First-principles data

4-atom molybdenum cluster on the (110) surface of tantalum, prior to any reaction with the substrate / GGA-PBEsol (remark: the same calculation in r2SCAN+rVV10 missed its lab check) / energy of the heaped or upright form less the flat-lying form: 2.04 eV
α-Al2O3 (R-3c), interstitial O, charge -1, spin 1/2, about C2 symmetry, nucleus: Al with 7 O at 1.85 to 2.14 Å, 1.85 Å from the atom with the most spin, mean of 2 alike / HSE (remark: this charge is never the stable one; the isotropic part lacks core polarization) / isotropic component of the aluminum-27 hyperfine interaction: -32.9 MHz / axial part b of the aluminum-27 hyperfine interaction (A∥ = A$_{iso}$ + 2b): 0.84 MHz
180° polarization domain wall on (31$\bar{4}$0) in wurtzite-structure LiI, IDB* model, kink interval 3½ cells, step mechanism: kink motion, biaxial strain (in the plane perpendicular to the polarization axis): -3% / r²SCAN (remark: not checked against measurements) / DW energy: 34.6 mJ/m² / Peierls barrier of the domain wall per unit area: 19.2 mJ/m² / ΔP between the adjacent domains: 48.6 μC cm⁻²
clean Mo(110), MoO2Cl2 adsorbed on a full inhibitor layer of chlorotrimethylsilane (bound by SiMe3Cl → SiC3H9* + Cl*; 2.0 per nm²), less one molecule per cell,, lateral cell area 1.54 nm², under 10 Pa of gas / transition-state theory on r2SCAN+rVV10 (remark: not checked against measurements; with estimated vibrations) / log₁₀ of the equilibrium fractional surface coverage of the undissociated molecule at 400 °C, reactions excluded: 0.0
L10 CuAu (P4/mmm) / HSE (remark: not checked against measurements; the lattice has imaginary phonons at 295 K in one or more functionals) / specific Sharvin conductance, (001) plane: 0.851 ×10¹⁵ S/m² / specific Sharvin conductance, (100) plane: 0.969 ×10¹⁵ S/m² / specific Sharvin conductance, (110) plane: 0.916 ×10¹⁵ S/m² / specific Sharvin conductance, (101) plane: 0.902 ×10¹⁵ S/m² / specific Sharvin conductance, (111) plane: 0.941 ×10¹⁵ S/m² / average Sharvin conductance per unit area over all plane orientations: 0.920 ×10¹⁵ S/m²
rocksalt MgO, carbon incorporated on the magnesium sublattice, charge state +2, C relaxed off-center / r²SCAN / on-site IFC of C (softest axis): 21.3 eV/Å² / intermediate principal value of the onsite force-constant tensor Φ$_{ii}$ of the carbon atom: 67.8 eV/Å² / on-site spring constant k$_{max}$ of carbon in the direction of greatest stiffness: 67.8 eV/Å²
SiCl4 adsorbed on Si(111), with one CH3 on each top Si atom, coverage 0.87 per nm², intact / CCSD(T)-corrected RPA+rSE//r2SCAN+rVV10 (remark: not checked against measurements) / E$_{ad}$ (negative values indicate attraction to the surface): -0.29 eV
neutral Cr atom interacting with a neutral Ga atom in vacuum, lowest-energy electronic solution found, vs. two non-interacting atoms / scalar-relativistic PBE0 (remark: not checked against measurements) / interaction potential at an internuclear distance of 2 Å: 0.667 eV / interaction potential at an internuclear distance of 2.2 Å: -0.307 eV / interaction potential at an internuclear distance of 2.4 Å: -0.849 eV